| Compound | System | Method | Remark | Segregation energy from its most stable site in bulk Cu (negative if bound) (mean per solute atom) [eV] |
|---|---|---|---|---|
| S at the asymmetric 52.2° grain boundary (3 -4 0)/(2 -11 10) (Σ75) in fcc Cu | lowest arrangement found, 2.09 solute atoms per nm² | PBEsol | not checked against measurements; the solute changed the boundary's structure | -1.04 |